DFT results

At the HSE06 hybrid DFT level, Rb2K2ZnAs2 (space group R-3m) shows a calculated E_gap of 1.37 eV. According to r2SCAN meta-GGA, AuNi3YB (space group P6/mmm) has a calculated E_gap of 0.00 eV. According to r2SCAN meta-GGA, IrRh3Ti4 (space group P4/mmm) has a calculated E_gap of 0.00 eV. According to HSE06 hybrid DFT, Li2ZnI4 (lithium zinc iodide) (space group Pnma) has a calculated E_gap of 4.30 eV. According to HSE06 hybrid DFT, Zn2HgCs2H6 (space group P-1) has a calculated E_gap of 3.41 eV. According to r2SCAN meta-GGA, PdIr4La2Ge3 (space group P-4m2) has a calculated E_gap of 0.00 eV. At the HSE06 hybrid DFT level, Pm2LaCs3S6 (space group C2/m) (remark: 4f levels left out) shows a calculated E_gap of 3.11 eV. At the r²SCAN+U level, Cs2PuI4Br2 (space group C2/m) shows a calculated E_gap of 0.84 eV.